Ga₂Pd₉NiMn₂ (No. 8), far pair by LDA => density of states N(E) averaged over approximately EF ± 0.4 eV 0.979 states/eV per atom, spin polarisation of the electronic states near the Fermi level 10.27 %, total spin magnetic moment of the cell 15.94 Bohr magnetons, highest spin magnetic moment among all atomic sites 3.654 Bohr magnetons
VNi2Si3 (P-4m2), neutral Si vacancy (site 3 of 3), 24-atom cell by r²SCAN => density of states N(E) averaged over approximately EF ± 0.4 eV 0.483 states/eV per atom, spin polarisation of the electronic states near the Fermi level 32.72 %, total spin magnetic moment of the cell 3.763 Bohr magnetons, highest spin magnetic moment among all atomic sites 1.243 Bohr magnetons